With r²SCAN, we obtain for Mn7ThO12 in P1, #1 a mass density of 6.21 g cm⁻³, an energy above the lowest-energy combination of other phases of 97 meV/atom and a crystal binding energy relative to isolated atoms of 5.43 eV/atom. Calculations on KB4F13 in P1, #1 with r²SCAN yield a mass density of 2.28 g cm⁻³ and an energy above the lowest-energy combination of other phases of -1 meV/atom. With GGA-PBE, we obtain for Gd2PdAu in Fm-3m, #225 a mass density of 10.99 g cm⁻³, an energy above the lowest-energy combination of other phases of 47 meV/atom, a crystal binding energy relative to isolated atoms of 4.35 eV/atom and a density of states at the Fermi level of 0.91 per eV per atom. Calculations on La5Cr3Tc3O18 in P1, #1 with r²SCAN yield a mass density of 6.63 g cm⁻³, an energy above the lowest-energy combination of other phases of 18 meV/atom and a crystal binding energy relative to isolated atoms of 6.27 eV/atom. Calculations on KNa3FeO3 in Cmc2_1, #36 with r²SCAN yield a mass density of 2.42 g cm⁻³, an energy above the lowest-energy combination of other phases of 49 meV/atom and a crystal binding energy relative to isolated atoms of 3.59 eV/atom. Calculations on CdSb in P2_1/c, #14 with r²SCAN yield a mass density of 6.21 g cm⁻³, an energy above the lowest-energy combination of other phases of 23 meV/atom and a crystal binding energy relative to isolated atoms of 1.89 eV/atom. As measured, CdSb (Pbca) has a density of 6.92 g/cm³ (300 K). With r²SCAN, we obtain for NdMn6GaGe5 in Amm2, #38 a mass density of 7.16 g cm⁻³, an energy above the lowest-energy combination of other phases of 76 meV/atom and a density of states at the Fermi level of 0.39 per eV per atom. Calculations on Ca2ZrF8 in I-42m, #121 with r²SCAN yield a mass density of 3.54 g cm⁻³, an energy above the lowest-energy combination of other phases of 35 meV/atom and a crystal binding energy relative to isolated atoms of 5.68 eV/atom. With r²SCAN, we obtain for Li2NiCrO4 in Imma, #74 a mass density of 4.60 g cm⁻³, an energy above the lowest-energy combination of other phases of 8 meV/atom, a crystal binding energy relative to isolated atoms of 4.83 eV/atom and a density of states at the Fermi level of 0.31 per eV per atom. With GGA-PBE, we obtain for spinel MnFe2O4 in Fd-3m, #227 a mass density of 5.08 g cm⁻³, an energy above the lowest-energy combination of other phases of 43 meV/atom, a crystal binding energy relative to isolated atoms of 5.08 eV/atom and a density of states at the Fermi level of 0.23 per eV per atom. Experimentally, it has a density of 5 g/cm³ (spinel, 293 K). Calculations on Ba4ZrSnO8 in Cmmm, #65 with r²SCAN yield a mass density of 6.32 g cm⁻³, an energy above the lowest-energy combination of other phases of -7 meV/atom and a crystal binding energy relative to isolated atoms of 5.85 eV/atom. With r²SCAN, we obtain for Y2RuSi2 in C2/m, #12 a mass density of 5.63 g cm⁻³, an energy above the lowest-energy combination of other phases of -9 meV/atom, a crystal binding energy relative to isolated atoms of 5.70 eV/atom and a density of states at the Fermi level of 0.51 per eV per atom. Calculations on Ta3O7F in Cmmm, #65 with r²SCAN yield a mass density of 8.44 g cm⁻³, an energy above the lowest-energy combination of other phases of -15 meV/atom and a crystal binding energy relative to isolated atoms of 7.22 eV/atom. With r²SCAN+rVV10, we obtain for Rb2NaTaS4 in C2, #5 a mass density of 3.36 g cm⁻³, an energy above the lowest-energy combination of other phases of 72 meV/atom and a crystal binding energy relative to isolated atoms of 4.31 eV/atom. Calculations on Sr2Co2O5 in Ima2, #46 with r²SCAN+U yield a mass density of 5.24 g cm⁻³ and an energy above the lowest-energy combination of other phases of 28 meV/atom. With r²SCAN+U, we obtain for LaEuFe2O6 in Pmn2_1, #31 a mass density of 6.94 g cm⁻³ and an energy above the lowest-energy combination of other phases of 4 meV/atom. With r²SCAN, we obtain for Ti2Co5Be3 in R-3m, #166 a mass density of 6.76 g cm⁻³, an energy above the lowest-energy combination of other phases of 37 meV/atom, a crystal binding energy relative to isolated atoms of 4.72 eV/atom and a density of states at the Fermi level of 0.38 per eV per atom. With r²SCAN, we obtain for Na2CoO3 in C2/m a mass density of 4.24 g cm⁻³ and a crystal binding energy relative to isolated atoms of 4.03 eV/atom. Calculations on Cu2NiO4 in P-1 with r²SCAN+U yield a mass density of 5.78 g cm⁻³ and a density of states at the Fermi level of 0.255 per eV per atom. Calculations on K3Mo2Cl9 in P6_3/m, #176 with r²SCAN+rVV10 yield a mass density of 2.93 g cm⁻³, an energy above the lowest-energy combination of other phases of -13 meV/atom and a crystal binding energy relative to isolated atoms of 3.65 eV/atom. With GGA-PBE, we obtain for CoPd2H2 in I4/mmm a mass density of 9.30 g cm⁻³, an energy above the lowest-energy combination of other phases of 173 meV/atom, a crystal binding energy relative to isolated atoms of 3.29 eV/atom and a density of states at the Fermi level of 0.70 per eV per atom. With r²SCAN+U, we obtain for BeMnO3 in Fddd, #70 a mass density of 4.39 g cm⁻³ and an energy above the lowest-energy combination of other phases of 67 meV/atom. Calculations on MgCl2 in Pa-3, #205 with vdW-DF-cx yield a mass density of 2.61 g cm⁻³ and an energy above the lowest-energy combination of other phases of 94 meV/atom. Experimentally, MgCl2 (R-3m) has a density of 2.325 g/cm³ (298 K). With r²SCAN, we obtain for ThTiAsH in P4/nmm, #129 a mass density of 8.52 g cm⁻³, an energy above the lowest-energy combination of other phases of 58 meV/atom, a crystal binding energy relative to isolated atoms of 4.90 eV/atom and a density of states at the Fermi level of 0.51 per eV per atom. With HSE, we obtain for Ba2ScRuO6 in Fm-3m, #225 a mass density of 6.44 g cm⁻³. Calculations on PaPt3 in Pm-3m, #221 with GGA-PBE yield a mass density of 18.46 g cm⁻³, an energy above the lowest-energy combination of other phases of 160 meV/atom, a crystal binding energy relative to isolated atoms of 6.76 eV/atom and a density of states at the Fermi level of 1.80 per eV per atom. With r²SCAN+D4, we obtain for Ge2SbTe2 in Cm, #8 a mass density of 6.06 g cm⁻³ and an energy above the lowest-energy combination of other phases of 61 meV/atom. With r²SCAN, we obtain for Li2OsTaO6 in Pc a mass density of 7.86 g cm⁻³ and a crystal binding energy relative to isolated atoms of 5.84 eV/atom. With r²SCAN, we obtain for ZrNi4Cd in P63mc a mass density of 9.11 g cm⁻³, an energy above the lowest-energy combination of other phases of 21 meV/atom, a crystal binding energy relative to isolated atoms of 4.55 eV/atom and a density of states at the Fermi level of 0.38 per eV per atom. Calculations on Th6AuGe2 in I4/mcm, #140 with r²SCAN yield a mass density of 11.41 g cm⁻³, a crystal binding energy relative to isolated atoms of 5.74 eV/atom and a density of states at the Fermi level of 1.238 per eV per atom. Calculations on nickeline (NiAs) in P6_3/mmc, #194 with r²SCAN yield a mass density of 7.87 g cm⁻³, an energy above the lowest-energy combination of other phases of 8 meV/atom, a crystal binding energy relative to isolated atoms of 4.05 eV/atom and a density of states at the Fermi level of 0.46 per eV per atom. In the lab, NiAs (P63/mmc) shows a density of 7.77 g/cm³ (niccolite, hexagonal). With r²SCAN, we obtain for Sr3SiO5 in P4/ncc, #130 a mass density of 4.72 g cm⁻³, an energy above the lowest-energy combination of other phases of 6 meV/atom and a crystal binding energy relative to isolated atoms of 5.91 eV/atom.